C-doped antipolar orthorhombic Pbca HfO₂ with 6.25% of the cation sites occupied by C (fully relaxed Hf₃₀C₂O₆₄ supercell, one special quasi-random structure) was studied in r²SCAN+rVV10, where its Q_Bader(C), mean equals 2.36 e, its Q_Bader(Hf), mean equals 2.73 e and its Q_Bader(O), mean equals -1.35 e.